{"compound": "monoclinic TaCsOF₄", "space_group": "C2/m, No. 12", "method": "r²SCAN", "formation energy [eV per atom]": -3.40}
{"compound": "trigonal In₂CdPd₂", "space_group": "P-3m1, No. 164", "method": "PBEsol", "formation energy [eV per atom]": -0.45}